Simulation summary

Formula; Case; Theory; Remark; Out-of-plane polar cation-anion offset in cation plane 1 [Å]; Out-of-plane polar cation-anion offset in cation plane 2 [Å]; Out-of-plane polar cation-anion offset in cation plane 3 [Å]; Out-of-plane polar cation-anion offset in cation plane 4 [Å]; Out-of-plane polar cation-anion offset in cation plane 5 [Å]; Out-of-plane polar cation-anion offset in cation plane 6 [Å]
wurtzite-phase Al0.67Sc0.33N(0001) layer between two platinum (111) contacts held at the same potential; 8 cation planes thick, ordered alloy with zigzag chains of the rarer cation, fcc Pt strained to fit the film, abrupt single-domain model, with Mg in place of all the outermost cations at its top interface, polarized toward the top interface, polarity named as it started, planes counted from the interface that the polarization points away from; r2SCAN+rVV10; "not checked against measurements; the film didn't stay uniform, so its phase and any polarization are only the starting ones"; 0.42; 0.50; 0.50; 0.50; 0.48; 0.48
orthorhombic (Pca2_1) Hf0.5Zr0.5O2(111) ferroelectric capacitor with Ru(0001) electrodes at zero bias; 6 cation planes thick, ordered alloy, hcp Ru strained to fit the film, abrupt single-domain model, polarization counted from cubic fluorite, polarized from bottom to top, with one O vacancy just under cation plane 2 from the bottom (by its place in the cubic fluorite), on a site that is threefold in the bulk, one per 45 Å², neutral cell, planes counted from the interface that the polarization points away from; r2SCAN+rVV10; "not checked against measurements; the defect is spread over several sites"; -0.17; 0.14; 0.16; 0.18; 0.18; 0.23